{"compound": "ZrO2 in the tetragonal P42/nmc structure with Al replacing 6.25% of the cations, charge-balanced by vacancies on 1.56% of the O sites", "system": "coherent with the (001) plane of the polar phase at 0% biaxial strain, in its own most stable orientation, one SQS supercell (Zr30Al2O63)", "method": "LDA", "remark": "not checked against measurements", "calculated band gap (counting any defect levels) [eV]": 3.9}
{"compound": "nitrogen vacancy (V_N) in the vicinity of the Si2N2O/Si(001) interface", "system": "0.4 Å into the amorphous Si2N2O from interface 1, total charge +1, reaction: among the atoms of the N vacancy + H2, a step that breaks Si-Si and H-H and forms Si-H, Si-H and Si-H", "method": "r2SCAN", "remark": "one path at one site in one model; a more direct path may be much lower; the H2 is bound to the site; the start is hardly a minimum; not checked against measurements", "forward activation energy [eV]": 0.00}
{"compound": "solution-phase Si-Si bond oxidation of SiH(SiH3)2-SiH3 (Si cluster model, oxidizer: H2SO5, solvent: water)", "system": "extra explicit H2O: 3, etchant: 1 M and preassociated, oxidation: single-step", "method": "B3LYP-D4/C-PCM", "remark": "this method missed its lab check", "Gibbs free energy increase at 25 °C between the two points that define the ωB97M-V barrier [kJ mol⁻¹]": 109.5}
{"compound": "amorphous Ga-Zn oxide (Ga:Zn = 1:1)", "system": "O atom (bonded to 2 Ga and 1 Zn; 2.49 Å from the defect) at interstitial H (charge -1; as H on metal; nearest metals Zn at 1.6 Å, Ga at 2.2 Å, Ga at 2.4 Å, Ga at 2.9 Å and Ga at 3.0 Å)", "method": "LAK on r²SCAN geometries", "remark": "such values missed their lab check; a learned potential made the glass; usually not the lowest form at this charge", "¹⁷O quadrupolar coupling constant C_Q [MHz]": 4.75}
{"compound": "AlCl3 adsorbate on α-quartz SiO2(0001) with 9.7 F atoms nm⁻²", "system": "molecularly adsorbed at 0.70 per nm²", "method": "CCSD(T)-corrected RPA+rSE//r²SCAN+rVV10", "remark": "not checked against measurements; counts from the monomer, though the vapour can be largely dimers", "adsorption energy (negative if bound) [eV]": -0.60}
{"compound": "Si(111) with every top Si atom bearing a single H", "system": "etch step (*Si)SiCl3 → *SiCl + SiCl2(g) (SiCl2 leaving), 1.15 nm² surface cell", "method": "HSE06-D3(BJ)//r²SCAN+rVV10", "remark": "r2SCAN+rVV10 missed its lab check on barriers", "kinetic barrier [eV]": 1.93, "Ea,rev (from the adsorbed products) [eV]": 0.21, "overall barrier height with desorption, max(Ej − Ei) for state j after state i [eV]": 2.14}
{"compound": "freestanding (100)-oriented antipolar Pbca HfO2 thin film with a thickness of 6 cation layers", "system": "hkl in the 10.0 × 5.2 × 5.0 Å cell setting, 4 H2O/26 Å² adsorbed on each face", "method": "HSE06 on r²SCAN+rVV10 geometries", "remark": "not checked against measurements; some molecules are loosely bound and turn easily; sensitive to the arrangement of H; the k-mesh can miss a band edge", "electron affinity (EA) based on the bulk conduction band edge, averaged over the top and bottom surfaces [eV]": 2.70}
{"compound": "Al", "space_group": "Fm-3m", "system": "Zn on Al's site at the intrinsic stacking fault on (111), relative to its site in the bulk", "method": "RPBE on rescaled r²SCAN geometries (VASP)", "remark": "not checked against measurements", "site energy ΔE in a hexagonal (ABA) stacking environment, 1.2 Å from the central plane of the planar defect [eV]": 0.005, "site energy at 3.5 Å from the fault center (cubic stacking) [eV]": 0.013, "site energy at 5.8 Å from the fault center (cubic stacking) [eV]": -0.009}
{"compound": "rocksalt magnesium monoxide", "system": "complex of F on the O site and F on the O site, minimum-energy configuration at every charge state", "method": "HSE06", "remark": "the pair may not be bound; not checked against measurements", "(+2/0) CTL above the VBM [eV]": 6.00, "∂(ε(+2/0) − E_VBM)/∂P [meV/GPa]": 33, "pressure dependence of the (+2/0) level depth below EC, d(EC − ET)/dP [meV/GPa]": 32}
{"compound": "3C-carborundum", "space_group": "F-43m, cubic", "system": "F on the C site, minimum-energy configuration at every charge state", "method": "r2SCAN", "remark": "not checked against measurements", "algebraically smallest eigenvalue of Pij, the elastic dipole tensor, in the +2 charge state with EF at the valence-band edge (positive if the crystal expands) [eV]": 7.5, "elastic dipole P_mid (intermediate eigenvalue, positive for outward expansion of the crystal), charge +2, EF = VBM [eV]": 7.8, "largest principal value of the elastic dipole tensor in charge state +2 with the Fermi level at the VBM (positive for lattice expansion) [eV]": 7.8}
{"compound": "beta-trisilicon tetranitride", "system": "Nb on the Si site, minimum-energy configuration at every charge state", "method": "DD-r²SCAN", "remark": "not checked against measurements", "(+1/0) CTL above the VBM [eV]": 3.04, "∂(ε(+1/0) − E_VBM)/∂P [meV/GPa]": 10, "pressure dependence of the (+1/0) level depth below EC, d(EC − ET)/dP [meV/GPa]": 4}
{"compound": "H3PO4-aided reaction of Si(NH2)F2-NH2 (SiN cluster model) with liquid water to break the Si-N bond", "system": "3 extra explicit H2O, [etchant] = 1 M, associative pathway", "method": "ωB97M-V/SMD//B3LYP-D4", "remark": "this method missed its lab check; ωB97M-V's Si-N barriers are far below those from measured etch rates", "maximum Gibbs energy rise from the reactants or any minimum to a later transition state at 25 °C [kJ mol⁻¹]": 62.1, "common logarithm of the transition-state theory (TST) rate per bond per second in 1 molar etchant at 25 °C": 1.9}
{"compound": "bare Mo(110) versus amorphous TiO2 with 4.1 OH per nm²", "system": "initial uptake of TiCl4 with no inhibitor, precursor at 10 Pa", "method": "transition-state theory on optB88-vdW//r²SCAN+rVV10 (no better than guessing on published processes)", "remark": "r2SCAN+rVV10 missed its lab check on sticking probabilities; first steps on ideal surfaces, not a film's selectivity; one patch of a glass that a learned potential made; this approach missed its lab check on selectivity; uptake on Mo(110) may be too high; uptake on TiO2 may be too high", "orders of magnitude by which uptake on Mo(110) is faster than on TiO2 at 150 °C": 0.0, "orders of magnitude by which uptake on Mo(110) is faster than on TiO2 at 250 °C": 0.0, "orders of magnitude by which uptake on Mo(110) is faster than on TiO2 at 350 °C": 0.0}
{"compound": "BaZn5", "space_group": "Cmcm, orthorhombic", "system": "DFT structure at the r2SCAN level, a axis longest and c shortest", "method": "LAK + Boltzmann transport with a constant mean free path", "remark": "the same calculation in r2SCAN missed its lab check", "Hall carrier density at 295 K from the absolute value of the average Hall coefficient [×10²² cm⁻³]": 1.74, "Hall mobility per nm of mean free path at 295 K [cm²/Vs]": 1.84}
{"compound": "bare (100) face of TiN", "system": "reaction RuCp2 → C10H9Ru* + H* (by C-H scission, with the H going to the surface's N; RuCp2 = bis(cyclopentadienyl)ruthenium) at a full inhibitor layer of ethanol (bound by EtOH → C2H5O* + ½ H2; 6.7 per nm²), less one molecule per cell,, 1.78 nm² supercell", "method": "r²SCAN+rVV10", "remark": "not checked against measurements", "ΔEr for forming the adsorbed products from the non-interacting reactants [eV]": 1.50}
{"compound": "indium gallium oxide (amorphous, 3 In per 1 Ga)", "system": "O atom (neighbours Ga at 1.84 Å (which has 4 O), In at 2.17 Å (5 O), In at 2.25 Å (5 O), In at 2.42 Å (5 O); 3.09 Å from the defect) at an O vacancy (charge +1; the missing O was bonded to 4 In; nearest metals In at 2.0 Å, In at 2.2 Å, In at 2.3 Å, In at 3.0 Å and Ga at 3.2 Å)", "method": "LAK on r²SCAN geometries", "remark": "not checked against measurements; a learned potential made the glass; it may ionize in a larger cell; this form is never the stable one in HSE06", "¹⁷O Fermi contact term [MHz]": -82.0, "principal ¹⁷O HFCC (smallest in magnitude) [MHz]": -73.0, "intermediate-magnitude principal component of the oxygen-17 hyperfine interaction [MHz]": -74.0, "¹⁷O HFC tensor principal value of greatest magnitude [MHz]": -100}
{"compound": "bare Pt(111)", "system": "tetrakis(dimethylamido)hafnium adsorbed on a full inhibitor layer of butanethiol (bound by BuSH → C4H9S* + ½ H2; 5.4 per nm²), less one molecule per cell,, 1.67 nm² cell, gas at 10 Pa", "method": "transition-state theory on optB88-vdW//r²SCAN+rVV10", "remark": "not checked against measurements; with estimated vibrations", "log10 of the equilibrium fractional coverage by the intact molecule at 250 °C, ignoring reactions": -4.8}
{"compound": "(10-14) surface of NiCl2 with one extra NiCl2 unit", "system": "reaction Ni(acac)* + Cl* + Hacac(g) → Ni(acac)2* + HCl(g) at the added Ni atom (originally bonded to 4 Cl), 1.44 nm² surface cell", "method": "r²SCAN+rVV10", "remark": "not checked against measurements", "reaction energy ΔE for taking up the ligand [eV]": -0.21}
{"compound": "Cl2 adsorbed on the bare (0001) facet of Ru", "system": "coverage 0.99 per nm², reacted: split into 2 × Cl (on Ru), 1 Cl-Cl bond opened", "method": "r²SCAN+rVV10", "net Bader charge on the adsorbate's original atoms [e]": -0.96, "ΔΦ [eV]": -0.11}
{"compound": "free-standing α-Ga2O3(0001) slab (corundum, R-3c) with 10 cation layers", "system": "bare slab, Miller indices for a 5.0 × 5.0 × 13.4 Å cell", "method": "one-shot HSE06 on r²SCAN+rVV10 orbitals and geometries", "remark": "not checked against measurements", "surface energy γ (mean of both faces) [J/m²]": 1.1, "energy relative to the bulk β (C2/m) phase [meV per cation]": 216.0, "energy of the crystal that it was cut from relative to the bulk β (C2/m) phase [meV per cation]": 72.4}
{"compound": "wurtzite Al0.75Sc0.25N with Ga on 8.33% of the cation sites", "system": "(0001) film at +1% biaxial strain, one quasi-random Al32Sc12Ga4N48 cell", "method": "r²SCAN+rVV10", "average Born dynamical charge of Al transverse to the c axis [e]": 2.62, "mean Born effective charge of aluminum parallel to the c axis [e]": 2.75, "average Born dynamical charge of Ga transverse to the c axis [e]": 2.66, "mean Born effective charge of gallium parallel to the c axis [e]": 2.78, "average Born dynamical charge of Sc transverse to the c axis [e]": 2.98, "mean Born effective charge of scandium parallel to the c axis [e]": 3.29}
{"compound": "film of HfO2 on SiO2-covered Si(001)", "system": "O atom (bonded to 1 Si at 1.61 Å and 1 Hf at 2.01 Å with an angle of 141°; 0.1 Å into the amorphous SiO2 from the SiO2/HfO2 interface nearest the channel's lower face) in a stack", "method": "HSE06 ΔSCF", "remark": "atoms' shifts narrowly missed their lab check; one small model of the interface", "O 1s binding energy shift with respect to the average peak position within the amorphous SiO2 on the upper surface of the channel [eV]": -1.35}
{"compound": "*CH3C(C)OH → *CH2C(C)OH + *H over Ir(211)", "method": "r²SCAN+rVV10//rev-vdW-DF2", "remark": "the same calculation in rev-vdW-DF2 missed its lab check", "activation energy (Ea) relative to the adsorbed reactant state [eV]": 0.54}
{"compound": "gas-phase dissociative electron attachment e⁻ + BCl(OtBu) → B(OtBu) + Cl⁻", "method": "r²SCAN-D4//ωB97X-D3(BJ)", "remark": "not checked against measurements", "thermochemical threshold at 0 K [eV]": -0.07}
{"compound": "splitting of chemisorbed SiH2N(CH3)2 into adsorbed SiHN(CH3)2 and a hydrogen adatom on Si-terminated NiSi2(111)", "method": "rev-vdW-DF2", "remark": "this method missed its lab check", "activation energy (Ea) relative to the adsorbed reactant state [eV]": 0.63}
{"compound": "low-density amorphous InGaZnO4 (4.75 g/cm³)", "system": "O atom (of a hydroxyl; neighbours Zn at 1.94 Å (which has 4 O), Zn at 2.13 Å (3 O), In at 2.17 Å (6 O); H at 0.972 Å; 0.97 Å from the defect) at interstitial H (charge -1; as a hydroxyl; nearest metals Zn at 2.4 Å, In at 2.5 Å, Zn at 2.5 Å, Zn at 2.9 Å and Ga at 3.1 Å)", "method": "HSE06 ΔSCF on r²SCAN geometries", "remark": "a learned potential made the glass; metals trap two of the electrons, and in HSE06 such forms are almost never as stable as charge +1; without the cell's charged background, about 0.2 eV higher per unit of positive charge", "O 1s XPS binding energy shift vs. the mean over O atoms in the defect-free film [eV]": 2.10}
{"compound": "gaseous BH2", "system": "name: boron dihydride", "method": "PBE0-D3(BJ)//ωB97X-D3(BJ)", "remark": "not checked against measurements", "IP_vert [eV]": 9.21, "vertical electron affinity [eV]": 0.38}
{"compound": "gaseous InCl2(OtBu)", "system": "name: (tert-butoxo)dichloroindium", "method": "ωB97X-D3(BJ)", "zero-point vibrational energy [eV]": 3.495}
{"compound": "GaN(0001), with three F for every four top Ga atoms", "system": "reaction Ga* + F* + CH4(g) → Ga(CH3)* + HF(g) at a top Ga atom (originally bonded to 3 N and 3 F), 1.40 nm² surface cell", "method": "rev-vdW-DF2//r²SCAN+rVV10", "remark": "not checked against measurements; the polar slab has an unscreened field", "reaction energy ΔE for taking up the ligand [eV]": 0.89}
{"compound": "splitting of chemisorbed CH3CC into adsorbed CH2CC and a hydrogen adatom on Si-terminated NbSi2(10-12)", "method": "harmonic transition-state theory on RPBE//rev-vdW-DF2", "log10(kf/s⁻¹) at 200 °C": -0.1, "log10(kf/s⁻¹) at 300 °C": 2.1, "log10(kf/s⁻¹) at 400 °C": 3.7, "log10 of the site-normalized backward rate constant in s⁻¹ at unit coverages, 300 °C": 6.2}
{"compound": "gas-phase reaction NbCl5 + HI → NbCl4I + HCl", "method": "ωB97X-D3(BJ)", "reaction entropy ΔSr (298 K, 1 bar) [J/(mol K)]": 7.2, "ΔZPE of reaction [kJ mol⁻¹]": 1.8}
{"compound": "gas-phase protolysis Ir(MeCp)(chd) + N2H4 → Ir(NH2NH)(chd) + MeCpH", "system": "MeCpH: 1-methylcyclopentadiene, chd: 1,3-cyclohexadiene", "method": "ωB97M-V//ωB97X-D3(BJ)", "remark": "this method missed its lab check on transition metals' reaction enthalpies", "reaction enthalpy ΔHr (298 K) [kJ mol⁻¹]": 160.5, "free enthalpy of reaction ΔrG at 100 °C and 1 bar [kJ mol⁻¹]": 151.3, "free enthalpy of reaction ΔrG at 200 °C and 1 bar [kJ mol⁻¹]": 148.4, "free enthalpy of reaction ΔrG at 300 °C and 1 bar [kJ mol⁻¹]": 145.5, "free enthalpy of reaction ΔrG at 400 °C and 1 bar [kJ mol⁻¹]": 142.5}